[harmonic transition-state theory on r2SCAN+rVV10//rev-vdW-DF2] bond-breaking step CHC* → C2* + H* on oxygen-precovered molybdenum (110), 14.3 O nm⁻², lateral cell area: 1.12 nm² (remark: the same calculation in rev-vdW-DF2 missed its lab check on clean surfaces' barriers; the surface itself rearranges; the layer rearranges into a higher form than its reference, and a lower one may exist; the search may have missed a lower arrangement of the layer; no saddle, and the path may rise further): log10 of the forward rate constant in s⁻¹ at 200 °C = -10.0, log10 of the forward rate constant in s⁻¹ at 300 °C = -6.0, log10 of the forward rate constant in s⁻¹ at 400 °C = -3.2
[harmonic transition-state theory on r2SCAN+rVV10//rev-vdW-DF2] Br atom transfer from adsorbed CH3Br to the Si-terminated (112) surface of tetragonal WSi2, leaving CH3* (remark: the same calculation in rev-vdW-DF2 missed its lab check on barriers): log10 of the forward rate constant in s⁻¹ at 200 °C = 6.1, log10 of the forward rate constant in s⁻¹ at 300 °C = 7.1, log10 of the forward rate constant in s⁻¹ at 400 °C = 7.9, common logarithm of the rate constant of the back reaction in s⁻¹ per site, at 300 °C and unit coverages = -14.9, log10 of the reactive sticking coefficient at 300 °C = -3.5
[harmonic transition-state theory on optB88-vdW//rev-vdW-DF2] the reaction Ru(C2H5)Cl3* + H* → RuCl3* + C2H6* on Al-terminated RuAl(100) (remark: the same calculation in rev-vdW-DF2 missed its lab check on barriers; a lower minimum lies just before the saddle): log10 of the forward rate constant in s⁻¹ at 200 °C, per site at unit coverages = 6.6, log10 of the forward rate constant in s⁻¹ at 300 °C, per site at unit coverages = 7.9, log10 of the forward rate constant in s⁻¹ at 400 °C, per site at unit coverages = 8.8
[harmonic transition-state theory on r2SCAN+rVV10//rev-vdW-DF2] bond scission of adsorbed Al(CH3)2F that gives Al(CH3)2* and F* on rhodium (111) (remark: the same calculation in rev-vdW-DF2 missed its lab check on barriers; the slab's lower magnetic state isn't used): log10 of the forward rate constant in s⁻¹ at 200 °C = -3.0, log10 of the forward rate constant in s⁻¹ at 300 °C = -0.1, log10 of the forward rate constant in s⁻¹ at 400 °C = 1.9, common logarithm of the rate constant of the back reaction in s⁻¹ per site, at 300 °C and unit coverages = 11.7, log10 of the reactive sticking coefficient at 300 °C = 0.0